DFT results

r2SCAN meta-GGA run on near-interfacial silicon vacancy in a SiO₂/Si₀.₅Ge₀.₅ heterostructure ((001) orientation, Si₀.₅Ge₀.₅ strained in plane to match silicon), z = 4.9 Å into Si₀.₅Ge₀.₅, with z = 0 at interface 1, site surrounded by 2 Ge and 2 Si nearest neighbours (remark: one site in one model; a nearby site is lower; a lower state of another sort isn't counted; a broken-symmetry spin state; the same calculation in HSE06 missed its lab check) finished: effective correlation energy U (negative for negative-U behavior), charge state 0 = 0.41 eV, effective correlation energy U (negative for negative-U behavior), charge state -1 = 0.35 eV
HISS run on interstitial oxygen near the 4H-SiC(11̄00)/SiO₂ interface, in 4H-SiC at 0.0 Å from interface 2, charge-dependent bonding: 1 C + 1 Si (+1), 2 Si (-2) (remark: one site in one model; its rebonding leaves an atom further out short of a bond; the defect moves or rebonds away from this site; its depth differs with its charge; the same calculation in HSE06 missed its lab check) finished: effective correlation energy U (negative for negative-U behavior), charge state -1 = -0.76 eV
HSE06 hybrid DFT run on interstitial In near the interface of amorphous HfO2 on amorphous In3GaZn2O8, 0.5 Å into the amorphous HfO2 from interface 1, bonded to 5 O at charge +3, bonded to 5 O + 1 Zn at charge +1 (remark: one site in one model; includes a wider rearrangement of the stack; the defect moves or rebonds away from this site; not converged with the cell's size; this method missed its lab check) finished: effective correlation energy U (negative for negative-U behavior), charge state +2 = -1.81 eV
HSE06 hybrid DFT run on interstitial O atom in the vicinity of the a-ZrO₂/a-Al₂O₃ interface, a-ZrO₂, 4.3 Å from interface 1, bonding 1 O + 2 Zr (charge +2) / 3 Zr (charge -2) (remark: one site in one model; includes a wider rearrangement of the stack; the defect moves or rebonds away from this site; its depth differs with its charge; this method missed its lab check) finished: effective correlation energy U (negative for negative-U behavior), charge state +1 = -0.05 eV
r2SCAN meta-GGA run on O_i near the o-Hf₀.₅Zr₀.₅O₂(100)/a-Al₂O₃ interface, host a-Al₂O₃, depth from interface 1: 4.1 Å, bonded neighbors: 3 Al at q = 0, 3 Al at q = -2 (remark: one site in one model; the defect moves or rebonds away from this site; its depth differs with its charge; the same calculation in HSE06 missed its lab check) finished: effective correlation energy U (negative for negative-U behavior), charge state -1 = -0.75 eV
r2SCAN meta-GGA run on interstitial Cl atom in the vicinity of the a-HfO₂/a-InGaZn₄O₇ interface, 3.2 Å into the amorphous InGaZn4O7 from interface 2, bonded to 3 Hf + 1 In + 1 Zn at charge +3, bonded to 2 Zn at charge -1 (remark: one site in one model; includes a wider rearrangement of the stack; involves a charge at which the stack's own anions bond to each other; not converged with the cell's size; its depth differs with its charge; the same calculation in HSE06 missed its lab check) finished: effective correlation energy U (negative for negative-U behavior), charge state +1 = 0.63 eV
r2SCAN meta-GGA run on V_Ga near the Al₂O₃/In₀.₅Ga₀.₅As(110) interface, In₀.₅Ga₀.₅As side of interface 2, 9.1 Å in, lower In₀.₅Ga₀.₅As (110) face against Al₂O₃, 4 As first neighbours (remark: one site in one model; the defect moves or rebonds away from this site; the same calculation in HSE06 missed its lab check) finished: effective correlation energy U (negative for negative-U behavior), charge state +2 = -0.47 eV, effective correlation energy U (negative for negative-U behavior), charge state +1 = 1.21 eV, effective correlation energy U (negative for negative-U behavior), charge state 0 = -0.33 eV, effective correlation energy U (negative for negative-U behavior), charge state -1 = -0.18 eV
HISS run on interstitial H near the interface of Si3N4 on Si(111), 3.1 Å into the amorphous Si3N4 from interface 2, bonded to 2 Si at charge +1, bonded to 1 Si at charge -1 (remark: one site in one model; includes a wider rearrangement of the stack; the H stays a proton, with its electrons on the stack's own atoms; not converged with the cell's size; its depth differs with its charge; the same calculation in HSE06 missed its lab check) finished: effective correlation energy U (negative for negative-U behavior), charge state 0 = -1.05 eV
HISS run on Si vacancy near the interface of nitrided SiO2 on Si(110), 2.7 Å deep on the Si side of interface 1, 4 Si bonds at the site (remark: one site in one model; a nearby site is lower; a lower state of another sort isn't counted; the defect moves or rebonds away from this site; includes a wider rearrangement of the stack; its rebonding leaves an atom further out short of a bond; not converged with the cell's size; the same calculation in HSE06 missed its lab check) finished: effective correlation energy U (negative for negative-U behavior), charge state +1 = 0.65 eV, effective correlation energy U (negative for negative-U behavior), charge state 0 = 1.05 eV
HISS run on interstitial carbon near the 4H-SiC(0001)/Al₂O₃ interface, 2.8 Å into the amorphous Al2O3 from interface 1, the Si face, (0001), of 4H-SiC against Al2O3, bonded to 1 Al + 2 O at charge +2, bonded to 2 Al + 1 H + 1 O at charge -2 (remark: one site in one model; its rebonding leaves an atom further out short of a bond; the defect moves or rebonds away from this site; its depth differs with its charge; the same calculation in HSE06 missed its lab check) finished: effective correlation energy U (negative for negative-U behavior), charge state +1 = -0.03 eV
HISS run on H_i near the interfaces of Hf₀.₅Zr₀.₅O₂ with a SiO₂ interlayer on Si(001), interface 1: SiO₂/top Si(001) face, depth into amorphous SiO₂: 1.3 Å, bonded neighbors: 1 Si (charge +1), 1 Si (charge -1) (remark: one site in one model; its rebonding leaves an atom further out short of a bond; not converged with the cell's size; its depth differs with its charge; the same calculation in HSE06 missed its lab check) finished: effective correlation energy U (negative for negative-U behavior), charge state 0 = 0.50 eV